First-principles data

β-N4Si3, carbon at the nitrogen position (C_N) (site 1 of 2), 1 out of 24 by GGA-PBE => cell spin magnetic moment 0.999 μ_B, max. atomic spin moment m_s 0.356 μ_B
Bi2Se2Te, two-dimensional crystal by PBE0@PBE => computed electronic band gap 2.2 eV
WC-type CTa (11-20) surface, 9.1 Å slab by LDA => density of states N(E) averaged over approximately E_F ± 0.2 eV 0.551 states/eV per atom
Cu2La (11-20) surface (#191), 8.5 Å slab by GGA-PBEsol => work function Φ 3.5 eV